## ordered Sc₀.₁₂₅Al₀.₈₇₅N (space group Cm), substitutional Er impurity at the Sc site, an ordered alloy
HSE results
minimum Er–N interatomic distance in charge state +1: 2.11 Å
Er off-site displacement, q = +1: 0.13 Å
minimum Er–N interatomic distance in charge state 0: 2.13 Å
Er off-site displacement, q = 0: 0.00 Å